bare α-Al2O3(0001), surface Al atom (bonded to 3 O, and to C of the adsorbate; 0.5 Å above the adsorbate-free surface's top heavy atom; one of 2 alike) beside reacted GaMe3 (split into CH3Ga (on O) and 2 × CH3 (on Al)), coverage 0.73 per nm² / PBEsol ΔSCF on r2SCAN+rVV10 geometries (remark: its lab check passed, but had no case like this; its calibration, in a metal, may not carry over; other products may be lower) / Al 2p3/2 XPS peak position on a binding-energy scale zeroed at the adsorbate-free surface's vacuum level and calibrated with one measured line 77.55 eV